With DFT (r2SCAN), we obtain for an O atom (bonded to 2 In and 1 Ga; 3.02 Å from the defect) at interstitial H (charge -1; as H on metal; nearest metals Ga at 1.7 Å, In at 2.1 Å, Zn at 3.5 Å, Ga at 3.6 Å and Ga at 3.8 Å) in a-In–Ga–Zn–O with cation ratio In:Ga:Zn = 1:2:1 (remark: such values missed their lab check; a learned potential made the glass; usually not the lowest form at this charge; includes a lasting rearrangement of the glass) an oxygen-17 quadrupolar coupling C_Q of 5.03 MHz and an EFG asymmetry parameter η of 0.39.